HISS + transition-state theory with a kT/h prefactor predicts that an O vacancy near the SiO$_{2}$/Si$_{0.75}$Ge$_{0.25}$(110) interface, with Si$_{0.75}$Ge$_{0.25}$ strained to Si (0.1 Å into the Si0.75Ge0.25 from interface 1, total charge 0, reaction: Si-Si + H2O → Si-OH + H-Si) (remark: one path at one site in one model; an end point may not be fully relaxed; not checked against measurements) has a decadic logarithm of the forward rate constant in 1/s, corrected for zero-point energy, at 125 °C of -6.0, a decadic logarithm of the forward rate constant in 1/s, corrected for zero-point energy, at 400 °C of 1.9, a log10 k$_{r}$ (s⁻¹, ZPE-corrected, T = 125 °C) of -14.9 and a log10 k$_{r}$ (s⁻¹, ZPE-corrected, T = 400 °C) of -3.3.
HSE06 + transition-state theory with a kT/h prefactor predicts that a regular Ge-Ge bond near the interface of GeO2 on Ge(001) (model 2) (0.0 Å into the Ge from interface 1, total charge 0, reaction: Ge-Ge + H2O → Ge-OH + H-Ge) (remark: one path at one site in one model; the bonds that change differ from those named; not checked against measurements) has a decadic logarithm of the forward rate constant in 1/s, corrected for zero-point energy, at 125 °C of -8.7, a decadic logarithm of the forward rate constant in 1/s, corrected for zero-point energy, at 400 °C of 0.4, a log10 k$_{r}$ (s⁻¹, ZPE-corrected, T = 125 °C) of -0.3 and a log10 k$_{r}$ (s⁻¹, ZPE-corrected, T = 400 °C) of 5.3.